Simulation summary

We ran r2SCAN on HSE06 geometries on Pd on a lattice site (PdC) in C (Fd-3m) (charge +1, spin 1/2, about C3v symmetry, nucleus: C with 4 C at 1.52 to 1.54 Å, 3.64 Å from the atom with the most spin, mean of 3 alike) (remark: in a test radical the isotropic part was over 25% off the all-electron value) and found that its isotropic ¹³C hyperfine coupling a is 10.0 MHz and its axial ¹³C hyperfine coupling b (A∥ = a + 2b) is 1.54 MHz.